DFT results

- 1.5 HF/nm² adsorbed on fluorinated α-Al2O3(0001) with an initial bridging-F coverage of 15.3 nm⁻², reaction HF(g) → HF(surface, split or whole), 1.37 nm^2 surface supercell: RPBE//r2SCAN+rVV10 (remark: not checked against measurements; a rebuilt layer, which a real surface needn't reach) average reaction energy from zero to this coverage -0.37 eV, mean ΔE_rxn from 0.7 nm⁻² up to this coverage -0.79 eV
- rearranged configuration of a-Si3N4 with surface NH2 and NH after Br-for-NH2 substitution at 2.6 nm⁻², reaction NH2(surface) + HBr(g) → Br(surface) + NH3(g), 1.16 nm^2 surface supercell: RPBE//r2SCAN+rVV10 (remark: not checked against measurements; its edge-sharing tetrahedra may be unusually reactive; one patch of a glass that a learned potential made) average reaction energy from zero to this coverage -0.33 eV, mean ΔE_rxn from 1.7 nm⁻² up to this coverage -0.19 eV
- AlN(10-10), with one NH2 on each top Al and one H on each top N, after replacing 4.3 NH2 per nm² by F, reaction NH2(surface) + 1/2 F2(g) → F(surface) + 1/2 N2(g) + H2(g), 0.93 nm^2 surface supercell: RPBE//r2SCAN+rVV10 (remark: not checked against measurements) average reaction energy from zero to this coverage -3.35 eV
- initially bare rutile TiO2(110), after replacing 1.7 O per nm² by 2 F each, reaction O(surface) + F2(g) → 2 F(surface) + 1/2 O2(g), 1.15 nm² cell: RPBE//r2SCAN+rVV10 (remark: not checked against measurements; a rebuilt layer, which a real surface needn't reach; sensitive to the slab's thickness) average reaction energy from zero to this coverage -4.48 eV
- reconstructed, F-bearing fluorinated monoclinic HfO2(-111) after substitution of F for O (2.3 O sites per nm², 2 F per site), reaction O(surface) + 2 HF(g) → 2 F(surface) + H2O(g), 1.31 nm^2 surface supercell: RPBE//r2SCAN+rVV10 (remark: not checked against measurements; a rebuilt layer, which a real surface needn't reach) average reaction energy from zero to this coverage -1.13 eV, mean ΔE_rxn from 1.5 nm⁻² up to this coverage -0.96 eV
- initially bare Cu(111), after adsorbing 9.1 Cl per nm², reaction 1/2 Cl2(g) → Cl(surface), 0.66 nm² cell: r2SCAN+rVV10 (remark: this method missed its lab check) average reaction energy from zero to this coverage -1.93 eV, mean ΔE_rxn from 6.1 nm⁻² up to this coverage -1.11 eV
- initially bare monoclinic ZrO2 (-111) surface after exchanging 1.5 O nm⁻² for 2 Br apiece, reaction O(surface) + Br2(g) → 2 Br(surface) + 1/2 O2(g), 1.33 nm^2 surface supercell: rev-vdW-DF2//r2SCAN+rVV10 (remark: not checked against measurements) average reaction energy from zero to this coverage -0.52 eV
- Si0.5Ge0.5(100), with OH on each dimer's Si and H on its Ge, on alternate sides of the row, after replacing 0.8 OH per nm² by Cl, reaction OH(surface) + 1/2 Cl2(g) → Cl(surface) + 1/2 O2(g) + 1/2 H2(g), 1.23 nm^2 surface supercell: r2SCAN+rVV10 (remark: this method missed its lab check on metals; one random arrangement of the alloy) average reaction energy from zero to this coverage 1.29 eV
- initially clean InP(110) with 6.1 adsorbed HF molecules per nm², reaction HF(g) → HF(surface, split or whole), 1.47 nm^2 surface supercell: RPBE//r2SCAN+rVV10 (remark: r2SCAN+rVV10 missed its lab check on metals) average reaction energy from zero to this coverage -0.58 eV, mean ΔE_rxn from 4.1 nm⁻² up to this coverage -0.32 eV
- pristine rutile SnO2(110) after substitution of 2 Cl for each of 1.6 O/nm², reaction O(surface) + Cl2(g) → 2 Cl(surface) + 1/2 O2(g), 1.29 nm^2 surface supercell: rev-vdW-DF2//r2SCAN+rVV10 (remark: not checked against measurements; sensitive to the slab's thickness) average reaction energy from zero to this coverage -1.31 eV
- Si(100)-(2×1), with one H on each dimer atom, after replacing 3.4 H per nm² by Cl, reaction H(surface) + HCl(g) → Cl(surface) + H2(g), 1.18 nm² cell: rev-vdW-DF2//r2SCAN+rVV10 (remark: r2SCAN+rVV10 missed its lab check on metals) average reaction energy from zero to this coverage -0.84 eV, mean ΔE_rxn from 1.7 nm⁻² up to this coverage -0.83 eV
- Cl-covered Al(111) at a coverage of 4.8 Cl atoms/nm², starting from the clean surface, reaction HCl(g) → Cl(surface) + 1/2 H2(g), 0.83 nm^2 surface supercell: RPBE//r2SCAN+rVV10 (remark: r2SCAN+rVV10 missed its lab check; a rebuilt layer, which a real surface needn't reach) average reaction energy from zero to this coverage -0.99 eV